Computed values

Crystal  Functional  Remark  Formation energy [eV/atom]
amorphous Al50Si42La8 oxide  r2SCAN  a learned potential made the glass  -3.076
amorphous Si72Sc28 oxynitride with 9% N  r2SCAN  a learned potential made the glass  -2.90
amorphous aluminum silicon lanthanum oxynitride (Si/(Al+Si+La) = 0.38, La/(Al+Si+La) = 0.12, N/(N+O) = 0.1)  r2SCAN  a learned potential made the glass  -2.917
amorphous La0.6Si0.4O1.7  r2SCAN  a learned potential made the glass  -3.429